Q: What does PET-OMAD-S (machine-learned potential) give for the La-Ru-Ga compound LaRu2Ga2 [I4/mmm, tetragonal] (remark: doubtful: it relaxed to a cell whose proportions differ from the given one's by over 8%; without LO-TO splitting)?
A: The highest Γ-point phonon frequency is 255 cm-1.

Task: estimate the HISS result for GeS2 (germanium(IV) sulfide) [I-42d, tetragonal] (+1.5% biaxial strain in the (001) plane) (remark: without LO-TO splitting).
Answer: highest Γ-point phonon frequency 430 cm-1